| Compound | Space group | Case | Functional | Result |
|---|---|---|---|---|
| trigonal Ba2Sr2Os2O9 | P321, No. 150 | transition: Néel | r2SCAN linear response | mean-field Néel temperature by linear response 688 K; Curie-Weiss temperature by linear response -876 K; magnon bandwidth by linear response 132 meV; magnon speed by linear response 47.8 km/s |
| orthorhombic KCoF4 | Cmcm, No. 63 | transition: Néel | r2SCAN linear response, mean field | mean-field Néel temperature by linear response 539 K |
| cubic Ba4Fe6O13 | I-43m, No. 217 | - | r2SCAN linear response, mean field | mean-field Néel temperature by linear response 1532 K |
| tetragonal ZnCoSe2 | I-42d, No. 122 | transition: Néel | PBE+U linear response, mean field | mean-field Néel temperature by linear response 253 K |